{"formula": "ScTaC2 (11-20)", "sg": "R-3m, No. 166", "case": "4.8 Å film", "xc": "GGA-PBE", "specific surface energy [J m⁻²]": 3.33}
{"formula": "zinc-blende ScN", "sg": "F-43m", "case": "(110) surface, 8.6 Å film", "xc": "PET-OMat-S (machine-learned potential)", "specific surface energy [J m⁻²]": 1.51}
{"formula": "tetragonal WO3", "sg": "P4/ncc", "case": "(100) surface, 10.5 Å film", "xc": "r²SCAN", "remark": "doubtful: it includes the strain energy of another functional's geometry", "specific surface energy [J m⁻²]": 0.93}
{"formula": "vacancy-ordered double perovskite rubidium hexachloropalladate (111)", "case": "11.4 Å film", "xc": "SCAN", "remark": "doubtful: it includes the strain energy of another functional's geometry", "specific surface energy [J m⁻²]": 0.11}
{"formula": "hafnium germanate (100)", "sg": "Cmmm, No. 65", "case": "6.5 Å film", "xc": "MACE-MPA-0+D3(BJ) (machine-learned potential)", "specific surface energy [J m⁻²]": 0.83}
{"formula": "η2-AlCu (100)", "sg": "C2/m, No. 12", "case": "15.9 Å film", "xc": "r²SCAN", "remark": "doubtful: it includes the strain energy of another functional's geometry", "specific surface energy [J m⁻²]": 1.67}
{"formula": "HfTi2N3 (001)", "sg": "Immm, No. 71", "case": "13.9 Å film", "xc": "GGA-PBE", "specific surface energy [J m⁻²]": 2.60}
{"formula": "SiO2", "sg": "Pna21", "case": "(010) surface, 10.7 Å film", "experiment": "SiO2 (amorphous): mean surface energy = 0.26 J/m² (siloxane (Si-O-Si) surface)", "xc": "PET-OMat-S+D3(BJ) (machine-learned potential)", "specific surface energy [J m⁻²]": 2.07}
{"formula": "HgCdSTe", "sg": "P3m1", "case": "(11-20) surface, 4.4 Å film", "xc": "PET-OMat-S (machine-learned potential)", "specific surface energy [J m⁻²]": 0.09}
{"formula": "gamma titanium aluminide (110)", "case": "10.0 Å film", "xc": "GGA-PBEsol", "specific surface energy [J m⁻²]": 1.81}
{"formula": "PtNiSi2 (010)", "sg": "Pmc21, No. 26", "case": "17.6 Å film", "xc": "DFT-LDA", "specific surface energy [J m⁻²]": 2.62}
{"formula": "cadmium antimonide (010)", "sg": "Pbca, No. 61", "case": "8.3 Å film", "xc": "DFT-LDA", "remark": "doubtful: it includes the strain energy of another functional's geometry", "specific surface energy [J m⁻²]": 0.48}
{"formula": "rutile germania (100)", "sg": "P42/mnm, No. 136", "case": "6.7 Å film", "xc": "SevenNet-0 (machine-learned potential)", "specific surface energy [J m⁻²]": 0.78}
{"formula": "Cr3B4", "sg": "Immm", "case": "(100) surface, 7.3 Å film", "xc": "DFT-LDA", "remark": "doubtful: it includes the strain energy of another functional's geometry", "specific surface energy [J m⁻²]": 4.30}
{"formula": "Ti3CuAl2", "sg": "P2/m", "case": "(001) surface, 20.4 Å film", "xc": "DFT-LDA", "remark": "doubtful: it includes the strain energy of another functional's geometry", "specific surface energy [J m⁻²]": 2.03}
{"formula": "TiMoCo2Si2", "sg": "Pmn21", "case": "(100) surface, 5.4 Å film", "xc": "GGA-PBE", "specific surface energy [J m⁻²]": 2.85}
{"formula": "LaFePtSi2", "sg": "I-4m2", "case": "(100) surface, 8.2 Å film", "xc": "GGA-PBE", "remark": "doubtful", "specific surface energy [J m⁻²]": 1.50}
{"formula": "WMoSi4 (100)", "sg": "Cmmm, No. 65", "case": "4.5 Å film", "xc": "GGA-PBE", "remark": "doubtful: it includes the strain energy of another functional's geometry", "specific surface energy [J m⁻²]": 2.20}
{"formula": "InGaAl2Sb4 (11-20)", "sg": "R3m, No. 160", "case": "6.6 Å film", "xc": "PET-MAD-S 1.6 (machine-learned potential)", "specific surface energy [J m⁻²]": 0.58}
{"formula": "Ba2PCl (11-20)", "sg": "R-3m, No. 166", "case": "4.6 Å film", "xc": "r²SCAN", "specific surface energy [J m⁻²]": 0.53}
{"formula": "marcasite-type ruthenium diantimonide (010)", "case": "13.3 Å film", "xc": "GGA-PBE", "remark": "doubtful: it includes the strain energy of another functional's geometry", "specific surface energy [J m⁻²]": 1.16}
{"formula": "alpha-bismuth (11-20)", "case": "11.5 Å film", "experiment": "Bi (phase not stated): mean surface energy = 0.55 J/m² (523 K)", "xc": "GGA-PBE", "specific surface energy [J m⁻²]": 0.35}
{"formula": "ZrGeO4", "sg": "I-4m2", "case": "(100) surface, 5.8 Å film", "xc": "SevenNet-0 (machine-learned potential)", "specific surface energy [J m⁻²]": 0.60}
{"formula": "B1 sodium chloride (001)", "case": "11.2 Å film", "experiment": "surface energy = 0.3 J/m² ((001) face, extrapolated to 0 K, cleavage or contact angle)", "xc": "GGA-PBE", "specific surface energy [J m⁻²]": 0.14}